Simulation summary

At the r2SCAN meta-GGA level, ScMgIr$_{2}$ (Fm$\bar{3}$m, cubic) shows a shear modulus of 81.0 GPa, a Young's modulus of 210 GPa, a Poisson ratio of 0.29, a density of 12 g/cm³, a hydrostatic bulk modulus of 169 GPa and a universal anisotropy index of 0.15. According to r2SCAN meta-GGA, Ho6Zn23 (Fm-3m) has a shear modulus of 49.5 GPa, a Young's modulus of 125 GPa, a Poisson ratio of 0.26, a density of 8.48 g/cm³, a hydrostatic bulk modulus of 87.4 GPa and a universal anisotropy index of 0.31. According to r2SCAN meta-GGA, Mg2Ni3Sb (R-3m) has a shear modulus of 60.5 GPa, a Young's modulus of 155 GPa, a Poisson ratio of 0.28, a density of 6.42 g/cm³, a hydrostatic bulk modulus of 118 GPa and a universal anisotropy index of 0.37. According to r2SCAN meta-GGA, Y$_{6}$PtS$_{5}$ (C2/m, monoclinic) has a shear modulus of 52.6 GPa, a Young's modulus of 131 GPa, a Poisson ratio of 0.24, a density of 5.62 g/cm³, a hydrostatic bulk modulus of 84.8 GPa and a universal anisotropy index of 0.67.